We ran r2SCAN+rVV10 on Mg3Pt2Ag (P4/mmm) and found that its density of states within about 0.2 eV of the Fermi level is 0.247 states/eV per atom.
When Ir3Ga (Cmmm) is calculated with HSE12, the density of states within about 0.2 eV of the Fermi level is 0.382 states/eV per atom and the mean Fermi velocity is 7.910 10⁵ m/s.
We ran AM05 on TaNiSi (F-43m) (under an applied pressure of 15 GPa) and found that its density of states within about 0.2 eV of the Fermi level is 0.692 states/eV per atom and its mean Fermi velocity is 4.055 10⁵ m/s.
When Nb2Si (I4/mcm) is calculated with r2SCAN+SOC, the density of states within about 0.2 eV of the Fermi level is 0.626 states/eV per atom.